crystal, symmetry, method, remark, mixing enthalpy with respect to C2/m SbSBr and C2/m BiSBr [meV per atom]
BiSbS₂Br₂, No. 2, LDA, doubtful: it includes the strain energy of another functional's geometry, -3.924